{"compound": "Hf5RuRh4", "space_group": "P4/mmm", "method": "LDA", "density of states within about 0.2 eV of the Fermi energy [states/eV per atom]": 0.743}